{"compound": "rhombohedral Ca-Pt-Rh compound Ca₂Pt₃Rh", "space_group": "No. 166", "method": "r2SCAN", "bulk resistivity × MFP, c direction [10⁻¹⁶ Ω m²]": 18.99}
{"compound": "tetragonal Zr-Ru-Rh compound Zr₄RuRh", "space_group": "No. 123", "method": "r2SCAN", "bulk resistivity × MFP, c direction [10⁻¹⁶ Ω m²]": 27.44}
{"compound": "tetragonal Ru-Al compound Ru₂Al₃", "space_group": "No. 139", "method": "r2SCAN", "bulk resistivity × MFP, c direction [10⁻¹⁶ Ω m²]": 32.20}
{"compound": "tetragonal CaLu₂SbN", "space_group": "No. 123", "system": "on the lattice of CaLa2SbN", "method": "PBEsol", "bulk resistivity × MFP, c direction [10⁻¹⁶ Ω m²]": 9.817}
{"compound": "hexagonal Ti-Ag compound TiAg", "space_group": "No. 187", "system": "3 + 3 superlattice", "method": "PBEsol", "bulk resistivity × MFP, c direction [10⁻¹⁶ Ω m²]": 38.88}
{"compound": "hexagonal Sc-Zr-Cu-Ga compound ScZrCu₂Ga₂", "space_group": "No. 187", "method": "r2SCAN", "bulk resistivity × MFP, c direction [10⁻¹⁶ Ω m²]": 10.18}
{"compound": "tetragonal strontium calcium silicide (SrCa₂Si)", "space_group": "No. 123", "method": "PBEsol", "bulk resistivity × MFP, c direction [10⁻¹⁶ Ω m²]": 15.88}
{"compound": "tetragonal zirconium ruthenium cobalt silicide (ZrRuCoSi₂)", "space_group": "No. 119", "method": "r2SCAN", "bulk resistivity × MFP, c direction [10⁻¹⁶ Ω m²]": 10.21}